DFT results

crystal	space group	case	theory	mean density of states in a window of roughly ±0.2 eV centred on E_F [states/eV per atom]	spin polarization P close to the Fermi level [%]	largest atomic spin magnetic moment [Bohr magnetons]
CrTiZrN3	No. 107	(110) surface, 4.3 Å thick	r²SCAN	0.417	1.28	2.812